Computed values

the gas-phase reaction SiH3(OPh) → SiH2 + phenol was studied in PBE0-D3(BJ) (remark: not checked against measurements), where its activation enthalpy at 298 K (one step) equals 312.7 kJ/mol and its activation entropy at 298 K and 1 bar (one step) equals 9 J/(mol K).
copper on the boron site in freestanding monolayer h-BN was studied in dielectric-dependent range-separated hybrid r2SCAN (remark: the conduction band edge is a weakly bound state; such values missed their lab check), where its transition level below conduction band (0/-1) equals 3.61 eV.
An O atom (bonded to 3 In and 1 Zn at 1.91 to 2.52 Å) in amorphous InGaZnO4 of low density (5.53 g/cm³) (defect-free, quenched sample 6) was studied in HSE06 on r2SCAN geometries (remark: such values missed their lab check; a learned potential made the glass), where its quadrupole coupling C_Q of ¹⁷O equals 4.01 MHz.
Within LAK on r2SCAN geometries, an O atom (bonded to 1 In, 2 Ga and 1 Zn; 2.79 Å from the defect) at interstitial H (charge -1; as H on metal; nearest metals In at 1.8 Å, Ga at 2.7 Å, Ga at 2.7 Å, Zn at 2.8 Å and Zn at 2.9 Å) in amorphous In-Ga-Zn-O (In:Ga:Zn = 1:3:2) (remark: such values missed their lab check; a learned potential made the glass; usually not the lowest form at this charge) is found to have a quadrupole coupling C_Q of ¹⁷O of -2.20 MHz.
Within r2SCAN+rVV10, the reaction P=O + HF → P(F)-OH of one molecule with one P=O bond in BPSG dielectric containing three boron and two phosphorus atoms per 14 silicon atoms (represented by Si28B6P4O75) (at one 1.45 Å bond picked as typical, with the attacked P bonded to O at 1.45, O at 1.54, O at 1.57 and O at 1.60 Å, and the double bond's O to 1 P) (remark: the glass is a bond-switching model) is found to have a zero-point correction to the energy of the molecule beside the bond before it reacts (relative to the free gas and the empty glass) of 0.08 eV and a zero-point correction to the reaction energy (from the free gas and the empty glass) of 0.13 eV.
FNO adsorbate on a hydroxylated α-Al2O3(0001) surface with a bridging OH coverage of 15.3 per nm² (coverage 0.73 per nm², intact) was studied in r2SCAN+rVV10, where its shortest hydrogen bond (O-H···F, from the surface's H to the acceptor) equals 1.80 Å, its largest change in F-N bond length on adsorption equals 0.203 Å and its largest change in N-O bond length on adsorption equals -0.013 Å.
CN-covered Si-terminated IrSi(011) (cell axes b < a < c) (1.57 nm² cell) was studied in RPBE//rev-vdW-DF2 (remark: not checked against measurements; the surface itself rearranges; at best metastable in rev-vdW-DF2), where its mean formation energy per adsorbate (12.7 per nm², against CH4(g), NH3(g) and H2(g)) equals 3.79 eV.
Within ωB97X-D3(BJ), the gas-phase reaction Al(CH3CH(CH3)O)(CH3)2 + Si(OH)(NH2)3 → Al(CH3CH(CH3)O)(OSi(NH2)3)(CH3) + CH4 (second reactant: a molecular model of a silanol on nitride; surface modeled: silicon nitride) is found to have a Al-C distance (reacting bond in the first reactant) of 1.95 Å, a Al-C Mayer bond order (reacting bond in the first reactant) of 1.08, a Hirshfeld charge on the Al in the first reactant of 0.61 e, a H-O distance (reacting bond in the second reactant) of 0.96 Å and a H-O Mayer bond order (reacting bond in the second reactant) of 0.94.
Chlorine at the carbon position next to a carbon monovacancy in 4H-SiC (space group #186) (on the hexagonal site of C and the hexagonal site of C, net spin 1 μB at charge +2 and 0 μB at charge +1, in a metastable form at charge +2) was studied in HSE (remark: such barriers missed their lab check, and real ones can be far lower), where its Marcus capture barrier (electron capture at charge +2) equals 0.88 eV, its classical capture barrier from the configuration-coordinate curves (hole capture at charge +1) equals 0.63 eV and its Marcus capture barrier (hole capture at charge +1) equals 0.33 eV.
the aqueous cleavage of the Si-N bond of SiH(NH2)2-NHSiH3 (a cluster model of hydrogen-rich nitride or polysilazane) by F⁻ (3 further explicit waters, etchant at 1 mol/L, associative path) was studied in DLPNO-CCSD(T)/CBS//B3LYP-D4 plus ωB97M-V/SMD solvation (remark: this method missed its lab check), where its Gibbs energy of the product complex relative to the separated reactants (25 °C) equals 6.2 kJ/mol.
The reaction Ga(py)* + pyridine(g) → Ga(py)2* (py = pyridine) at a top Ga atom (originally bonded to 5 F) on fivefold-coordinated site on GaF3(01-12) (2.01 nm² cell) was studied in RPBE//r2SCAN+rVV10 (remark: not checked against measurements; a state may be metastable), where its reaction energy of the ligand's uptake equals 0.68 eV.
O substituting for one Nb atom at a depth of 4.6 Å in Nb(110) (O relaxes off the site) was studied in BEEF-vdW on rescaled rev-vdW-DF2 geometries (remark: the same calculation in rev-vdW-DF2 missed its lab check on pure metals), where its substitution energy (O taken from gaseous H2O minus H2, Nb returned to solid Nb) equals 0.58 eV.